Computed values

Crystal  Symmetry  System  Theory  Remark  Result
hafnon (HfO4Si)  -  pair made of a substitutional Al impurity at the Si site and H at an interstitial site, global-minimum configuration found for each charge state  DFT-r2SCAN  the pair may not be bound; not checked against measurements  ε(0/2−) − Ev 4.39 eV; rate of change with pressure of ET − EV for the (0/-2) level 11 meV/GPa; ∂(E_CBM − ε(0/-2))/∂P 14 meV/GPa
CdTe  -  Mg at an interstitial site  r2SCAN+rVV10 with HSE06 band edges + a hydrogenic model with r2SCAN's band mass  a lower state may be missing; spin-orbit coupling matters here, and is left out  ε(2+/+) − Ev 1.52 eV; Ec − ε(2+/+) 0.05 eV; ε(+/0) − Ev 1.56 eV; donor ionization energy (+/0) 0.01 eV
rutile GeO2  P4_2/mnm, tetragonal  substitutional Au impurity at the Ge site, total magnetic moment 1 μB for q = 0 and 2 μB for q = -1  HISS  this method missed its lab check  acceptor ionization energy (0/−) 3.14 eV; Ec − ε(0/−) 1.90 eV
Dy2O3  Ia-3, cubic  Au at an interstitial site  DD-RSH-CAM  a lower state may be missing; spin-orbit coupling matters here, and is left out; the carriers may be the host's own; less sure for a partly filled d or f shell; an unsure finite-size correction; a charge may not be stable; the host's gap may be too wide; this method missed its lab check  ε(5+/4+) − Ev 0.58 eV; Ec − ε(5+/4+) 6.15 eV
O-site N dopant in amorphous InGaZnO (In/Ga/Zn = 2/2/1)  -  at an O position whose bonds measured 1.85 and 1.86 Å to Ga and 2.25 Å to In before the defect was introduced  DFT-r2SCAN  a learned potential made the glass; not checked against measurements, and a related check on crystals missed; one site in one model; includes a lasting rearrangement of the glass  ε(+/−) − Ev 0.96 eV
rhombohedral Bi2Se3  R-3m  interstitial Ar  DFT-HSE06  the carriers may be the host's own; a charge may not be stable; a lower state may be missing; the guest may have taken a host atom's site; spin-orbit coupling matters here, and is left out; this method missed its lab check  ε(2+/0) − Ev 0.22 eV; Ec − ε(2+/0) 0.61 eV
m-HfO2  -  pair made of a Hf vacancy and H at an interstitial site, total magnetic moment 1 μB for q = 0 and 0 μB for q = -1  DFT-HSE06  -  acceptor ionization energy (0/−) 1.76 eV; Ec − ε(0/−) 3.96 eV
luzonite Ga0.75Al0.25As  P-43m, cubic  substitutional Cr impurity at the Ga site, alloy with ordered site occupancies  r2SCAN with HSE06 band edges  less sure for a partly filled d or f shell; this method missed its lab check  ε(+/0) − Ev 0.37 eV; donor ionization energy (+/0) 1.30 eV; acceptor ionization energy (0/−) 0.90 eV; Ec − ε(0/−) 0.77 eV
MgZnSe2  P-4m2  B on Se's site, an ordered alloy  DFT-HSE06  a charge may not be stable; the host's gap may be too narrow  ε(−/2−) − Ev 2.80 eV; Ec − ε(−/2−) 0.14 eV
monoclinic O2Zr  P2_1/c, monoclinic  substitutional Fe impurity at the Zr site, total magnetic moment 4 μB for q = 0 and 5 μB for q = -1  DFT-HSE06  the spin is unsure  acceptor ionization energy (0/−) 0.79 eV; Ec − ε(0/−) 4.50 eV
an extra Sn atom in amorphous HfO2  -  mean over cells' lowest sites  r2SCAN+rVV10 on r2SCAN geometries  not checked against measurements; a learned potential made the glass  ε(4+/2+) − Ev 1.53 eV
Al7BN8  Cm, monoclinic  substitutional Ce impurity at the Al site, atomically ordered alloy, substitution at the 4b Wyckoff site, 4 neighbouring N atoms, average site–N distance 1.90 Å  DFT-HSE06  less sure for a partly filled d or f shell; a charge may not be stable; the carriers may be the host's own; the host's gap may be too narrow; not checked against measurements  ε(−/2−) − Ev 4.58 eV; Ec − ε(−/2−) 0.47 eV